Task: estimate the DFT (r2SCAN) result for an In atom (neighbours O at 2.06, 2.07, 2.09 and 2.30 Å; H at 1.80 Å; nearest metal Zn at 2.98 Å; 1.8 Å from the defect) at an O vacancy holding one H (charge +1; as H on metal; the missing O was bonded to 2 In and 2 Zn; nearest metals In at 2.0 Å, Zn at 2.2 Å, In at 2.2 Å, Zn at 2.3 Å and Ga at 3.4 Å) in amorphous InGaZnO4 of low density (5.24 g/cm³) (remark: such values missed their lab check, which had only other elements; a learned potential made the glass).
Answer: C_Q(¹¹⁵In) -206 MHz and asymmetry parameter of the nuclear quadrupole interaction 0.28